First-principles data

When RhAl (CsCl prototype), Σ3 (112)[11̄0] symmetric tilt grain boundary, P on Al site (Al-site substitution at the loosest site, GB area per solute 0.87 nm²) is calculated with r2SCAN (remark: not checked against measurements), the segregation energy relative to a substitutional site in bulk RhAl (negative = favorable segregation) is -0.58 eV.